DFT results

gaseous Rh(NH2)⁻ (doublet, anion of: amidorhodium) was studied in ωB97X-D3(BJ), where its Hirshfeld charge on the Rh atom equals -0.56 e, its Hirshfeld charge on the amido ligand equals -0.44 e, its Hirshfeld spin population on the Rh atom equals 0.98 and its Hirshfeld spin population on the amido ligand equals 0.02.
Within ωB97X-D3(BJ), gaseous RhCl(CO)2⁻ (doublet, anion of: dicarbonylchlororhodium) is found to have a Hirshfeld charge on the Rh atom of 0.04 e, a Hirshfeld charge on the Cl atom of -0.52 e, a Hirshfeld charge on each carbonyl ligand of -0.25 e, a Hirshfeld spin population on the Rh atom of 0.62, a Hirshfeld spin population on the Cl atom of 0.07 and a Hirshfeld spin population on each carbonyl ligand of 0.15.
gaseous RhI (name: rhodium monoiodide) was studied in ωB97X-D3(BJ), where its Hirshfeld charge on the Rh atom equals 0.33 e, its Hirshfeld charge on the I atom equals -0.33 e, its Hirshfeld spin population on the Rh atom equals 1.94 and its Hirshfeld spin population on the I atom equals 0.06.
gaseous RhOI (name: iodooxorhodium) was studied in ωB97X-D3(BJ), where its Hirshfeld charge on the Rh atom equals 0.44 e, its Hirshfeld charge on the O atom equals -0.25 e, its Hirshfeld charge on the I atom equals -0.20 e, its Hirshfeld spin population on the Rh atom equals 1.25, its Hirshfeld spin population on the O atom equals 0.72 and its Hirshfeld spin population on the I atom equals 0.03.
Within ωB97X-D3(BJ), gaseous RhOCl2⁺ (triplet, cation of: dichlorooxorhodium) (remark: a ground state's spin is unsure) is found to have a Hirshfeld charge on the Rh atom of 0.78 e, a Hirshfeld charge on the O atom of -0.05 e, a Hirshfeld charge on each Cl atom of 0.14 e, a Hirshfeld spin population on the Rh atom of 0.93, a Hirshfeld spin population on the O atom of 0.50 and a Hirshfeld spin population on each Cl atom of 0.28.
gaseous RhCp⁺ (doublet, cation of: (cyclopentadienyl)rhodium) was studied in ωB97X-D3(BJ), where its Hirshfeld charge on the Rh atom equals 0.63 e, its Hirshfeld charge on the cyclopentadienyl ligand equals 0.37 e, its Hirshfeld spin population on the Rh atom equals 0.76 and its Hirshfeld spin population on the cyclopentadienyl ligand equals 0.24.
Within ωB97X-D3(BJ), gaseous RhCp(CO)(PMe3)⁺ (doublet, cation of: carbonyl(cyclopentadienyl)(trimethylphosphine)rhodium) is found to have a Hirshfeld charge on the Rh atom of 0.30 e, a Hirshfeld charge on the cyclopentadienyl ligand of 0.20 e, a Hirshfeld charge on the carbonyl ligand of 0.05 e, a Hirshfeld charge on the trimethylphosphine ligand of 0.45 e, a Hirshfeld spin population on the Rh atom of 0.62 and a Hirshfeld spin population on the cyclopentadienyl ligand of 0.27.
Within ωB97X-D3(BJ), gaseous Rh(C5Me5)(CO)2⁻ (doublet, anion of: dicarbonyl(pentamethylcyclopentadienyl)rhodium) is found to have a Hirshfeld charge on the Rh atom of 0.19 e, a Hirshfeld charge on the pentamethylcyclopentadienyl ligand of -0.59 e, a least positive Hirshfeld charge on one carbonyl ligand of -0.31 e, a most positive Hirshfeld charge on one carbonyl ligand of -0.29 e, a Hirshfeld spin population on the Rh atom of 0.41 and a Hirshfeld spin population on the pentamethylcyclopentadienyl ligand of 0.25.
gaseous RhF(CO)2⁺ (doublet, cation of: dicarbonylfluororhodium) was studied in ωB97X-D3(BJ), where its Hirshfeld charge on the Rh atom equals 0.79 e, its Hirshfeld charge on the F atom equals -0.26 e, its least positive Hirshfeld charge on one carbonyl ligand equals 0.20 e, its most positive Hirshfeld charge on one carbonyl ligand equals 0.27 e, its Hirshfeld spin population on the Rh atom equals 0.95 and its Hirshfeld spin population on the F atom equals 0.02.
gaseous RhH3⁻ (doublet, anion of: rhodium trihydride) was studied in ωB97X-D3(BJ), where its Hirshfeld charge on the Rh atom equals -0.23 e, its least positive Hirshfeld charge on one H atom equals -0.31 e, its most positive Hirshfeld charge on one H atom equals -0.15 e, its Hirshfeld spin population on the Rh atom equals 1.01, its lowest Hirshfeld spin population on one H atom equals -0.01 and its highest Hirshfeld spin population on one H atom equals 0.00.
gaseous Rh(Me-amd)(C2H4)⁻ (doublet, anion of: (N,N'-dimethylacetamidinato)(ethylene)rhodium) was studied in ωB97X-D3(BJ), where its Hirshfeld charge on the Rh atom equals 0.14 e, its Hirshfeld charge on the N,N'-dimethylacetamidinato ligand equals -0.57 e, its Hirshfeld charge on the ethylene ligand equals -0.57 e, its Hirshfeld spin population on the Rh atom equals 1.00, its Hirshfeld spin population on the N,N'-dimethylacetamidinato ligand equals 0.04 and its Hirshfeld spin population on the ethylene ligand equals -0.03.
Within ωB97X-D3(BJ), gaseous RhMeCl (name: chloro(methyl)rhodium) is found to have a Hirshfeld charge on the Rh atom of 0.40 e, a Hirshfeld charge on the methyl ligand of -0.09 e, a Hirshfeld charge on the Cl atom of -0.31 e, a Hirshfeld spin population on the Rh atom of 0.98, a Hirshfeld spin population on the methyl ligand of -0.01 and a Hirshfeld spin population on the Cl atom of 0.02.